First-principles data

Task: estimate the PBE0-D3(BJ) result for gaseous BMe2(iPr).
Answer: r_min(B–C), centre to ligand 1.567 angstrom, longest boron-carbon distance from centre to ligand 1.578 angstrom, partial charge on the central B from IAO population analysis 0.39 e and Bader partial charge on the B centre 1.99 e

Task: estimate the ωB97X-D3(BJ) result for gaseous BMe2(NH3)⁻ (singlet, in loosely held pieces, anion of: amminedimethylboron) (remark: the ion is at best metastable).
Answer: shortest B–C distance 1.607 angstrom and B-N internuclear distance 3.591 angstrom

Q: What does PBE0-D3(BJ) give for gaseous BMe2(nPr)?
A: The r_min(B–C), centre to ligand is 1.568 angstrom, the longest boron-carbon distance from centre to ligand is 1.571 angstrom, the partial charge on the central B from IAO population analysis is 0.40 e and the Bader partial charge on the B centre is 2.00 e.

Q: What does ωB97X-D3(BJ) give for gaseous B(allyl)Me2⁻ (doublet, anion of: (allyl)dimethylborane) (remark: the ion is at best metastable)?
A: The shortest B–C bond length (central atom to ligand) is 1.637 angstrom, the maximum B–C distance (central atom to ligand) is 2.121 angstrom, the angle between two B–C bonds is 112 degrees, the smallest C-B-allyl angle is 115 degrees and the largest C-B-allyl angle is 133 degrees.

Task: estimate the ωB97X-D3(BJ) result for gaseous B(allyl)Cl2 (name: (allyl)dichloroborane).
Answer: shortest B–C bond length (central atom to ligand) 1.566 angstrom, maximum B–C distance (central atom to ligand) 3.660 angstrom, center–ligand internuclear distance R(B–Cl) 1.748 angstrom, angle between two B–Cl bonds 118 degrees, smallest Cl-B-allyl angle 100 degrees and largest Cl-B-allyl angle 140 degrees

Task: estimate the ωB97X-D3(BJ) result for gaseous BMe2(CH2tBu)⁺ (doublet, cation of: dimethyl(neopentyl)borane).
Answer: shortest B–C bond length (central atom to ligand) 1.536 angstrom, maximum B–C distance (central atom to ligand) 1.815 angstrom, θ_min(C–B–C) 113 degrees and maximum bond angle θ(C-B-C) 134 degrees

Task: estimate the PBE0-D3(BJ) result for gaseous BMe3(CO).
Answer: r_min(B–C), centre to ligand 1.552 angstrom, longest boron-carbon distance from centre to ligand 1.631 angstrom, partial charge on the central B from IAO population analysis 0.01 e and Bader partial charge on the B centre 1.85 e